crystal & space group & system & functional & remark & result \\
\hline
orthorhombic tantalum vanadium germanide (Ta₉VGe₆) & No. 38 & neutral tantalum-site vacancy (next to 6 Ge, 7 Ta and 1 V), 32-atom host supercell, chemical potentials taken from the elemental phases & DFT-r2SCAN & - & E_f 0.87 eV \\
Sc₂O₂ClBr & - & freestanding sheet & BLYP & - & calculated largest spacing between adjacent energy levels near the Fermi level 3.197 eV; calculated HOMO-LUMO gap 3.197 eV \\
Zr8C3N2 & C2/m & (110) surface, 11.1 Å film & HISS & doubtful: it includes the strain energy of another functional's geometry & specific surface energy 2.29 J/m2 \\
TiMo5IrAg & Pmm2 & Cd substituting for Ag, 1 in 4 & DFT-PBEsol & - & near-Fermi-level density of states (DOS, window half-width ≈ 0.4 eV) 0.992 states/eV per atom \\